First-principles data

* V7Al [Cmmm], neutral V vacancy (next to 2 Al and 6 V), 32-atom cell: GAM density of states within about 0.4 eV of the Fermi level 1.341 states/eV per atom
* Y8Si3Te3Se [#166], V_Si (q = 0) center, 30-atom cell: r²SCAN+D3(BJ) density of states within about 0.4 eV of the Fermi level 0.438 states/eV per atom
* NbTi2Si2C5 [#156], Sb_Si center (site 1 of 2), 1 in 8: WC density of states within about 0.4 eV of the Fermi level 0.338 states/eV per atom
* ZrNi5As [#123], Ni_Zr (q = 0) center, 28-atom cell: PBEsol density of states within about 0.4 eV of the Fermi level 0.615 states/eV per atom, spin polarisation near the Fermi level -8.65 %, net spin moment of the cell 0.538 μB, largest spin moment on one atom 0.353 μB
* TiPtTe4 [#164], V_Ti (q = 0) center, 24-atom cell: rVV10 density of states within about 0.4 eV of the Fermi level 0.479 states/eV per atom
* NiBiTe [P3m1], In substituting for Bi, 1 in 9: HSE06 density of states within about 0.4 eV of the Fermi level 0.341 states/eV per atom
* MnCoGa2 [P4/mmm], neutral Mn vacancy, 32-atom cell: PBEsol density of states within about 0.4 eV of the Fermi level 0.589 states/eV per atom, spin polarisation near the Fermi level -16.50 %, net spin moment of the cell 15.43 μB, largest spin moment on one atom 2.504 μB
* Ti2MoSeTe5 [#8]: optB88-vdW density of states within about 0.4 eV of the Fermi level 0.774 states/eV per atom
* V3W2Al [#123], neutral vanadium-on-Al antisite, 24-atom cell: PBEsol density of states within about 0.4 eV of the Fermi level 0.903 states/eV per atom
* Sn2Ge3 [#12], P_Ge center (site 2 of 3), 1 in 18: HSE06 density of states within about 0.4 eV of the Fermi level 0.132 states/eV per atom
* TaWSe3Te [P-6m2], neutral Se vacancy (site 3 of 3), 36-atom cell: LDA density of states within about 0.4 eV of the Fermi level 0.494 states/eV per atom
* Sr2PtZn3Ge4 [#115], V_Zn (q = 0) center (5-fold site), 30-atom cell: r²SCAN density of states within about 0.4 eV of the Fermi level 0.364 states/eV per atom
* NbW3S7Se [#156], S_i (q = 0) center, 36-atom cell: rev-vdW-DF2 (remark: doubtful: the cells may differ in a second way, such as a distortion that only some of them made, so their differences needn't come from the stated change) density of states within about 0.4 eV of the Fermi level 0.230 states/eV per atom
* Ta2V2GeSi [#99], In_Ge center, 1 in 4: SOGGA density of states within about 0.4 eV of the Fermi level 0.546 states/eV per atom
* Ba3Fe2SnO9 [#123], Al_Fe center, 1 in 4: r²SCAN density of states within about 0.4 eV of the Fermi level 0.115 states/eV per atom, spin polarisation near the Fermi level 8.23 %, net spin moment of the cell 11 μB, largest spin moment on one atom 3.591 μB
* Ba3Sc2BiO9 [#164], V_Ba (q = 0) center (site 2 of 2), 30-atom cell: r²SCAN density of states within about 0.4 eV of the Fermi level 0.783 states/eV per atom